DFT results

We ran r²SCAN on an ErZn12(110) slab [I4/mmm, no. 139] (half a plane of Zn termination above 2 Zn and 2 Zn) and found that its outer atoms move out from slab middle (Zn) is -0.04 Å. When a HO6SrTeV(100) slab [P21/c, no. 14] (O termination above VO) is calculated with r²SCAN, the outer atoms move out from slab middle (O) is -0.06 Å. When a Cl3EuO12(11-20) slab [P63/m, no. 176] (O termination above 2 O, half a plane of Cl2O2, 2 O, Cl, 2 O and Cl) is calculated with r²SCAN, the outer atoms move out from slab middle (O) is -0.06 Å. When a Hf2In(101) slab [I4/mmm, no. 139] (Hf termination above In) is calculated with r²SCAN, the outer atoms move out from slab middle (Hf) is -0.20 Å. When a CuGaSSe(010) slab [Cc, no. 9] (Cu termination above GaSeS) is calculated with r²SCAN, the outer atoms move out from slab middle (Cu) is -0.62 Å. We ran r²SCAN+rVV10 on a Cu2HgSe4Sn(100) slab [Pmn21, no. 31] (half a plane of Cu2Se2 termination above HgSnSe2, Cu2Se2 and HgSnSe2) and found that its outer atoms move out from slab middle (Se) is 0.24 Å and its outer atoms move out from slab middle (Cu) is -0.87 Å. When a Ba4O10Ti3(010) slab [Fmm2, no. 42] (BaO termination above TiO2) is calculated with r²SCAN, the outer atoms move out from slab middle (Ba) is -0.01 Å and the outer atoms move out from slab middle (O) is -0.02 Å. When the (011) surface of Ca2Pt2Ag [Immm] (ending in half a plane of Ag over Pt) is calculated with r²SCAN, the outer atoms move out from slab middle (Ag) is -0.13 Å. When a C14H16N2O8Zn(120) slab [P-1, no. 2] (HO termination above H) is calculated with r²SCAN+rVV10, the outer atoms move out from slab middle (H) is 0.14 Å and the outer atoms move out from slab middle (O) is -0.23 Å. We ran r²SCAN on a LuO4Ta(101) slab [I41/a, no. 88] (O termination above Lu) and found that its outer atoms move out from slab middle (O) is 0.05 Å. We ran r²SCAN on a Nb4Ta(100) slab [I4/m, no. 87] (Nb termination above Nb and Ta) and found that its outer atoms move out from slab middle (Nb) is -0.28 Å. We ran r²SCAN on a HoZn2(001) slab [Imma, no. 74] (2 Zn termination above Ho) and found that its outer atoms move out from slab middle (Zn) is -0.14 Å. When an AlN3Ti4(10-10) slab [P63/mmc, no. 194] (AlTi2N2 termination above Ti4N2) is calculated with r²SCAN, the outer atoms move out from slab middle (Al) is -0.17 Å, the outer atoms move out from slab middle (Ti) is -0.15 Å and the outer atoms move out from slab middle (N) is -0.19 Å. When a NiP8Ta(0001) slab [P-31c, no. 163] (half a plane of Ni termination above P) is calculated with r²SCAN, the outer atoms move out from slab middle (Ni) is -0.42 Å. When an Ag2BeSnTe4(110) slab [I-42m, no. 121] (half a plane of Ag termination above Te) is calculated with r²SCAN+rVV10, the outer atoms move out from slab middle (Ag) is -1.35 Å. We ran r²SCAN+rVV10 on the (10-11) surface of K4HgAs2 [R-3m] (ending in K over K and As) and found that its outer atoms move out from slab middle (K) is -0.05 Å. We ran r²SCAN on a Ge5Ir3La2(010) slab [Ibam, no. 72] (Ge termination above Ir) and found that its outer atoms move out from slab middle (Ge) is -0.32 Å. When a hexagonal Na3P(10-10) slab [P63/mmc, no. 194] (half a plane of Na termination above Na2P) is calculated with r²SCAN, the outer atoms move out from slab middle (Na) is -0.06 Å. When a Bi2Pb2Te5(10-10) slab [P-3m1, no. 164] (half a plane of Pb2Te termination above BiTe2) is calculated with r²SCAN+rVV10, the outer atoms move out from slab middle (Te) is -0.02 Å. When a B4Mn(010) slab [Pnnm, no. 58] (B termination above B and Mn) is calculated with r²SCAN, the outer atoms move out from slab middle (B) is 0.03 Å. We ran r²SCAN+rVV10 on the (111) surface of vacancy-ordered double perovskite Rb2PdCl6 [Fm-3m] (ending in RbCl3 over Pd) and found that its outer atoms move out from slab middle (Cl) is 0.01 Å and its outer atoms move out from slab middle (Rb) is -0.13 Å. When the (100) surface of rock-salt MnN [Fm-3m] (ending in MnN over MnN) is calculated with r²SCAN, the outer atoms move out from slab middle (Mn) is -0.07 Å and the outer atoms move out from slab middle (N) is -0.07 Å. We ran r²SCAN+rVV10 on a BaSrZn3(0121) slab [Cmcm, no. 63] (Ba termination above Zn (out of Sr2Zn6), Ba, Sr2Zn5 (out of Sr2Zn6) and Ba) and found that its outer atoms move out from slab middle (Ba) is -0.02 Å. When a CuRbS3U(010) slab [Cmcm, no. 63] (Rb termination above 2 S) is calculated with r²SCAN, the outer atoms move out from slab middle (Rb) is -0.36 Å. When a cubic perovskite BaO3Sn(210) slab (half a plane of BaO termination above SnO2) is calculated with r²SCAN, the outer atoms move out from slab middle (Ba) is -0.18 Å and the outer atoms move out from slab middle (O) is -0.08 Å. We ran r²SCAN on the (001) surface of Cu2PSe4 [I-42m] (ending in half a plane of P over 2 Se) and found that its outer atoms move out from slab middle (P) is -0.59 Å. When a Ca2Si3Zn(001) slab [Fmmm, no. 69] (half a plane of Ca termination above 2 Si) is calculated with r²SCAN, the outer atoms move out from slab middle (Ca) is -0.11 Å. We ran r²SCAN on the (10-11) surface of B6As [R-3m] (ending in As over B) and found that its outer atoms move out from slab middle (As) is 0.18 Å. When a BeCdO2(110) slab [I-42d, no. 122] (O termination above CdBe) is calculated with r²SCAN, the outer atoms move out from slab middle (O) is -0.09 Å. When a Co2O8P2Sr(001) slab [P-1, no. 2] (Sr termination above O) is calculated with r²SCAN+U, the outer atoms move out from slab middle (Sr) is -0.38 Å. When a beta-BiFeO3(100) slab [Pnma, no. 62] (2 O termination above Bi) is calculated with r²SCAN+U, the outer atoms move out from slab middle (O) is -0.20 Å. We ran r²SCAN on the (001) surface of NbIr [P4/mmm] (ending in half a plane of Ir over Nb) and found that its outer atoms move out from slab middle (Ir) is -0.20 Å.